First-principles data

tetragonal LaPtP (I4₁md, No. 109); DFT-PBEsol; E_form -1.4 eV atom⁻¹
orthorhombic AgSi₂P₃ (Imm2, No. 44); vdW-DF-cx; E_form -0.1 eV atom⁻¹